First-principles data

DFT-r2SCAN predicts that TaVMoO8 (Cm) (-2% uniaxial strain along [001]) has a longest V bond length in the first coordination shell of 1.696 angstrom and an average lateral strain of 0.475 %.
DFT-PBEsol predicts that VPtTe4 (P2/m) (-2.4% (001) biaxial strain) has a longest V bond length in the first coordination shell of 2.697 angstrom and a lattice strain perpendicular to the (001) planes of 2.539 %.
DFT-PBE gives WVO4 (Pmn2_1) (-1.5% (010) biaxial strain) a longest V bond length in the first coordination shell of 2.024 angstrom and a lattice strain perpendicular to the (010) planes of 1.574 %.
DFT-r2SCAN predicts that Ti3VO8 (Cm) (-1% (001) biaxial strain) has a longest V bond length in the first coordination shell of 1.669 angstrom and a lattice strain perpendicular to the (001) planes of 0.823 %.
DFT-r2SCAN predicts that TaVO5 (P2_1/m) (at 20 gigapascals) has a longest V bond length in the first coordination shell of 1.956 angstrom and a volume change of -8.699 %.
DFT-PBEsol gives TiV3O8 (P2/m) (-2.25% (001) biaxial strain) a longest V bond length in the first coordination shell of 1.961 angstrom and a lattice strain perpendicular to the (001) planes of 2.622 %.
DFT-r2SCAN predicts that TiNb4VN6 (Pmm2) has a longest V bond length in the first coordination shell of 2.194 angstrom.
DFT-PBEsol gives V3Se4 (C2/m) (+2% biaxial strain in the (001) plane) a longest V bond length in the first coordination shell of 2.804 angstrom and a lattice strain perpendicular to the (001) planes of -0.961 %.
PBE+D3(BJ) predicts that Hf3VS8 (P2/m) (+2% strain applied along the [010] axis) has a longest V bond length in the first coordination shell of 2.431 angstrom and an average lateral strain of -0.416 %.
DFT-PBE gives Ta3VO10 (Amm2) a longest V bond length in the first coordination shell of 1.958 angstrom.
PBE+D3(BJ) gives Mo2V2S7Se (Pm) (-1% uniaxial strain along [001]) a longest V bond length in the first coordination shell of 2.348 angstrom and an average lateral strain of 0.053 %.
DFT-r2SCAN predicts that Ta2NbVO10 (Pm) (-1% (100) biaxial strain) has a longest V bond length in the first coordination shell of 2.017 angstrom and a lattice strain perpendicular to the (100) planes of 0.722 %.